crystal & symmetry & functional & result \\
\hline
CrPt2Pd & P4/mmm & PBEsol & volume 14.3 Å^3/atom \\
rhombohedral Ge$_3$N$_2$ & R$\bar{3}$m, rhombohedral & HISS & lowest optical phonon frequency at Γ (imaginary shown as negative) -171.3 1/cm \\